## hexagonal Sr$_2$NiZn$_2$P$_3$ (P6$_3$/mmc)
PBEsol+DMFT results
largest lasting moment of a d shell in the paramagnet: 0.236 μB
largest instantaneous moment of a d shell: 0.971 μB

## orthorhombic V$_2$Cr$_2$GaSe$_8$ (Imm2), (110) face, 10.1 Å thick layer
PBEsol+DMFT results
largest lasting moment of a d shell in the paramagnet: 3.202 μB
largest instantaneous moment of a d shell: 3.450 μB

## SbTe (P-3m1), Mn substituting for Sb (site 1 of 3), 1 in 18
PBEsol+DMFT results
largest lasting moment of a d shell in the paramagnet: 4.749 μB
largest instantaneous moment of a d shell: 4.777 μB

## monoclinic Zr$_{10}$CrSb$_4$As (C2)
PBEsol+DMFT results
largest lasting moment of a d shell in the paramagnet: 0.720 μB
largest instantaneous moment of a d shell: 2.182 μB

## GdPd2Ge2 (Fmmm)
PBEsol+DMFT results
largest lasting moment of a d shell in the paramagnet: 0.016 μB
largest instantaneous moment of a d shell: 0.749 μB
mass enhancement of the quasiparticles: 1.014

## monoclinic Ta$_2$V$_2$C$_3$ (C2/m), (001) face, 5.0 Å thick layer
PBEsol+DMFT results
largest lasting moment of a d shell in the paramagnet: 0.264 μB
largest instantaneous moment of a d shell: 1.810 μB
mass enhancement of the quasiparticles: 1.212

## C40 CrSi$_2$
PBEsol+DMFT results
largest lasting moment of a d shell in the paramagnet: 0.086 μB
largest instantaneous moment of a d shell: 1.806 μB

## trigonal HfZr$_2$SnSe$_8$ (P-3m1), Nb substitutional on Hf (Nb$_{\mathrm{Hf}}$), 1/4 substitution
PBEsol+DMFT results
largest lasting moment of a d shell in the paramagnet: 0.455 μB
largest instantaneous moment of a d shell: 1.717 μB

## cubic PbNbF$_6$ (Fm-3m)
PBEsol+DMFT results
largest lasting moment of a d shell in the paramagnet: 0.918 μB
largest instantaneous moment of a d shell: 1.333 μB

## orthorhombic TaMn$_2$Co$_3$ (Cmmm), (010) face, 6.2 Å thick layer
PBEsol+DMFT results
largest lasting moment of a d shell in the paramagnet: 3.670 μB
largest instantaneous moment of a d shell: 3.804 μB

## tetragonal Ti$_2$FeRh$_5$B$_2$ (P4/mbm), neutral antisite B on the Fe sublattice (B$_{\mathrm{Fe}}$), 40 atoms/cell
PBEsol+DMFT results
largest lasting moment of a d shell in the paramagnet: 2.951 μB
largest instantaneous moment of a d shell: 3.084 μB

## VW3Rh8 (C2/m)
PBEsol+DMFT results
largest lasting moment of a d shell in the paramagnet: 0.241 μB
largest instantaneous moment of a d shell: 1.824 μB
mass enhancement of the quasiparticles: 1.125